Simulation summary

* cubic CrIr3 (Pm-3m, cubic): TASK (remark: doubtful) density of states within about 0.4 eV of the Fermi level 0.736 states/eV per atom, spin polarisation near the Fermi level 28.06 %, largest spin moment on one atom 2.988 μB
* tetragonal ordered ZrSe0.25S0.75 (I4mm, tetragonal): DFT (PBEsol) density of states within about 0.4 eV of the Fermi level 0.610 states/eV per atom, highest zone-centre vibration of the computed cell 327.3 cm⁻¹
* C15 NdIr2: PBEsol+SOC density of states within about 0.4 eV of the Fermi level 2.397 states/eV per atom, largest spin moment on one atom 2.915 μB, largest orbital moment on one atom, in size 2.052 μB
* cubic GeP2 (Pa-3, cubic): DFT (PBEsol) density of states within about 0.4 eV of the Fermi level 0.261 states/eV per atom
* triclinic Zn3Al (P-1, triclinic): DFT (PBEsol) density of states within about 0.4 eV of the Fermi level 0.286 states/eV per atom
* tetragonal Zr6Ti4MgAg (I4/mmm, tetragonal): WC density of states within about 0.4 eV of the Fermi level 1.190 states/eV per atom
* orthorhombic Ti2WMoS2Se6 (Pmm2, orthorhombic): vdW-DF-cx density of states within about 0.4 eV of the Fermi level 0.564 states/eV per atom
* Sc6In4AlGa (I4/mmm): DFT (PBEsol) density of states within about 0.4 eV of the Fermi level 0.834 states/eV per atom, shear modulus (Hill average) 45.27 GPa, Young's modulus (Hill average) 113.3 GPa, highest zone-centre vibration of the computed cell 298.8 cm⁻¹, energy of mixing from Sc3In2Al and Sc3In2Ga in the P4/mmm structure 3.251 meV/atom, Poisson's ratio (Hill average) 0.251
* monoclinic SrIrCd2 (Cm, monoclinic): r2SCAN+rVV10 density of states within about 0.4 eV of the Fermi level 0.484 states/eV per atom
* monoclinic Mg2Ag3Sn (C2/m, monoclinic): DFT (PBEsol) (remark: doubtful: the cells may differ in a second way, such as a distortion that only some of them made, so their differences needn't come from the stated change) density of states within about 0.4 eV of the Fermi level 0.278 states/eV per atom, highest zone-centre vibration of the computed cell 247.8 cm⁻¹
* orthorhombic TiIn (Pmma, orthorhombic): TM density of states within about 0.4 eV of the Fermi level 1.066 states/eV per atom
* VMo (Cmmm): hybrid DFT (HSE06) density of states within about 0.4 eV of the Fermi level 0.727 states/eV per atom
* tetragonal Sc4AsS3 (I4/mmm, tetragonal): r2SCAN+rVV10 density of states within about 0.4 eV of the Fermi level 0.461 states/eV per atom
* trigonal Ga3N2As (P3m1, trigonal): r2SCAN+rVV10+SOC density of states within about 0.4 eV of the Fermi level 0.083 states/eV per atom
* triclinic SnPb7Si4 (P1, triclinic): rev-vdW-DF2 density of states within about 0.4 eV of the Fermi level 0.401 states/eV per atom
* hexagonal Zr3O2S (P63/mmc, hexagonal), in the Zr3C2S lattice: DFT (r2SCAN) density of states within about 0.4 eV of the Fermi level 0.548 states/eV per atom
* orthorhombic MnCo (Pmma, orthorhombic): optB88-vdW density of states within about 0.4 eV of the Fermi level 1.113 states/eV per atom, largest spin moment on one atom 0.856 μB
* monoclinic AgInTe2 (C2/m, monoclinic): DFT (LDA) density of states within about 0.4 eV of the Fermi level 0.490 states/eV per atom
* trigonal Sn2GeSi9 (P3m1, trigonal): WC density of states within about 0.4 eV of the Fermi level 0.129 states/eV per atom
* Ta6NiPt (Pm-3): DFT (PBEsol) (remark: doubtful: the average over energy may be far from the value at the Fermi level itself, and can even change the other way) density of states within about 0.4 eV of the Fermi level 0.985 states/eV per atom
* tetragonal Ta3S2 (I4/mmm, tetragonal): vdW-DF-cx density of states within about 0.4 eV of the Fermi level 0.528 states/eV per atom
* rhombohedral Ge3BiGaTe6 (R3m, rhombohedral): r2SCAN+SOC density of states within about 0.4 eV of the Fermi level 0.293 states/eV per atom
* trigonal TiTa4NbC6 (P3m1, trigonal): rMS-RPBEl density of states within about 0.4 eV of the Fermi level 0.308 states/eV per atom
* monoclinic TaNbPt2S6Se2 (Cm, monoclinic): DFT (LDA) density of states within about 0.4 eV of the Fermi level 0.426 states/eV per atom
* orthorhombic SrYAl2Ga2 (Imm2, orthorhombic): DFT (r2SCAN) density of states within about 0.4 eV of the Fermi level 0.464 states/eV per atom, highest zone-centre vibration of the computed cell 324.9 cm⁻¹
* rhombohedral In3SnPb2Sb3 (R3, rhombohedral): DFT (PBEsol) density of states within about 0.4 eV of the Fermi level 0.406 states/eV per atom, shear modulus (Hill average) 18.11 GPa, Young's modulus (Hill average) 47.42 GPa, highest zone-centre vibration of the computed cell 131.7 cm⁻¹, energy of mixing from InSnSb and InPbSb in the P3m1 structure 2.191 meV/atom, Poisson's ratio (Hill average) 0.309
* orthorhombic CaMg5Ge2O2 (Imm2, orthorhombic): rev-vdW-DF2 density of states within about 0.4 eV of the Fermi level 0.102 states/eV per atom
* SrMg2Ag3 (P6/mmm): DFT (r2SCAN) density of states within about 0.4 eV of the Fermi level 0.432 states/eV per atom
* monoclinic Sn3SiGe3C3 (Cm, monoclinic): hybrid DFT (HSE06) density of states within about 0.4 eV of the Fermi level 0.162 states/eV per atom
* NaLi2Se8S (Imm2): MS1 density of states within about 0.4 eV of the Fermi level 0.279 states/eV per atom
* tetragonal ScNi2Si2 (I4/mmm, tetragonal), in the EuNi2Si2 lattice: DFT (r2SCAN) density of states within about 0.4 eV of the Fermi level 0.674 states/eV per atom, highest zone-centre vibration of the computed cell 363.9 cm⁻¹
* Sc2ZrPdPt2 (C2/c), +2% biaxial strain in the (001) plane: r2SCAN+SOC density of states within about 0.4 eV of the Fermi level 0.466 states/eV per atom